DFT results

crystal	case	method	remark	Arrhenius parameter E$_a$ of molecular desorption at 250 °C [eV]	decadic logarithm of the molecular desorption rate constant in s⁻¹ at 150 °C	decadic logarithm of the molecular desorption rate constant in s⁻¹ at 250 °C	decadic logarithm of the molecular desorption rate constant in s⁻¹ at 350 °C
amorphous SiO$_2$ with 4.1 OH/nm²	(cyclopentadienyl)tris(dimethylamido)hafnium adsorbed on a full inhibitor layer of pivalic acid (bound by tBuCOOH + OH* → C5H9O2* + H2O; 2.8 per nm²), 1.45 nm² of surface per supercell	transition-state theory on HSE06-D3(BJ)//r2SCAN+rVV10	not checked against measurements; one patch of a glass that a learned potential made; the slab has a lower form; with estimated vibrations	0.83	9.2	11.1	12.4